DFT results

Within PBEsol+SOC, Cs3RbRhO4 (Cm, #8) is found to have a max. atomic spin moment ms of 1.518 Bohr magnetons and a largest magnitude of the atomic orbital moment μL of 0.091 Bohr magnetons.

Within r2SCAN+rVV10, Sr2FeNbO6 (C2/m, #12) (uniaxial [010] strain of +1.2%) (remark: not the ground state) is found to have a max. atomic spin moment ms of 4.058 Bohr magnetons, an E_strained − E_unstrained of 1.354 meV/atom and a tension-positive uniaxial stress of 2.886 GPa.

Cs2NaMnH6 (P-3m1, #164) (120° spiral spin structure) was studied in WC, where its max. atomic spin moment ms equals 2.059 Bohr magnetons and its relative total energy (ferromagnetic start = 0) equals -0.585 meV per Mn atom.

Within HSE06, MnBeSeTe (P3m1, #156) (constrained to the ZnBeSeTe lattice) is found to have a max. atomic spin moment ms of 4.477 Bohr magnetons.

CdFe2O4 (Imma, #74) was studied in LDA, where its max. atomic spin moment ms equals 3.584 Bohr magnetons.

Within r²SCAN, KTlInTiCl6 (R3) (+1% biaxial strain in the (11-20) plane) is found to have a max. atomic spin moment ms of 0.873 Bohr magnetons, an E_strained − E_unstrained of -0.822 meV/atom and an average in-plane stress (tensile positive) of 0.169 GPa.

Within AM05, LaNiNb2O7F (P4/mmm, #123) is found to have a max. atomic spin moment ms of 1.600 Bohr magnetons.

Within r²SCAN, FeOF (P4_12_12, #92) (remark: not the ground state) is found to have a max. atomic spin moment ms of 4.044 Bohr magnetons. Experiment gives FeOF (tetragonal, P42/mnm) an ordered moment of 4.8 μB (for Fe, neutron diffraction).

Within rev-vdW-DF2, VSn2PtS8 (P-3m1) is found to have a max. atomic spin moment ms of 1.167 Bohr magnetons.

Within HSE06, La5V2O12 (C2/m, #12) (ferromagnetic order) is found to have a max. atomic spin moment ms of 0.426 Bohr magnetons.

Within MS0, W3VSe8 (P-6m2, #187) (-1.6% isotropic strain within the (10-10) plane) is found to have a max. atomic spin moment ms of 1.103 Bohr magnetons.

Mn6Al2O (P-3m1, #164) was studied in HSE06, where its max. atomic spin moment ms equals 3.923 Bohr magnetons.